LAK on r2SCAN geometries predicts that a Zn atom (bonded to 4 O; 3.54 Å from the defect) at interstitial H (charge -1; as H on metal; nearest metals Zn at 1.6 Å, Ga at 1.7 Å, Zn at 3.0 Å, Zn at 3.2 Å and Ga at 3.3 Å) in amorphous InGaZnO4 (remark: such values missed their lab check; a learned potential made the glass; usually not the lowest form at this charge) has a nuclear quadrupole coupling constant C_Q of ⁶⁷Zn of -18.2 MHz.